DFT results

When neutral Si_Ge in monoclinic HfGe₂SiO₈ (space group C2/m) (24-atom cell, from the pure elements) is calculated with LDA (remark: doubtful: it includes the strain energy of another functional's geometry), the formation energy is -2.63 eV. We ran r2SCAN+D3(BJ)-ATM on neutral Va_La in orthorhombic La₄Te₇ (space group Cmm2) (33-atom cell, La-rich) (remark: doubtful: it includes the strain energy of another functional's geometry) and found that its formation energy is 5.38 eV. When neutral Au_Bi (next to 4 Au, 3 Bi and 3 In) in trigonal AuInBi (space group P3m1) (36-atom cell, from the pure elements) is calculated with PBEsol (remark: doubtful), the formation energy is 0.33 eV. When neutral Bᵢ in tetragonal Cu₉Zn₂Ge (space group P4/mmm) (48-atom cell, from the pure elements) is calculated with MACE-MPA-0 (machine-learned potential), the formation energy is 2.20 eV. We ran HSE06+D3(BJ) on neutral Ga_In (next to 1 In and 3 Se) in monoclinic In₂GaSe₃ (space group C2/m) (36-atom cell, from the pure elements) (remark: doubtful: it includes the strain energy of another functional's geometry) and found that its formation energy is 0.01 eV. We ran optB88-vdW on a neutral Pt vacancy (next to 3 Ca and 6 Ge) in CaPtGe (space group P31m) (27-atom cell, from the pure elements) (remark: doubtful: it includes the strain energy of another functional's geometry) and found that its formation energy is 2.20 eV. When neutral Va_Pd (site 5 of 5) in tetragonal HfPd₁₄Ag (space group P4/mmm) (32-atom cell, from the pure elements) is calculated with r2SCAN-L (remark: doubtful: it includes the strain energy of another functional's geometry), the formation energy is 1.19 eV. We ran LDA on neutral Va_N (site 3 of 3) in monoclinic PbN₃Cl (space group P2₁/m) (40-atom cell, from the pure elements) (remark: doubtful: it includes the strain energy of another functional's geometry) and found that its formation energy is 0.86 eV.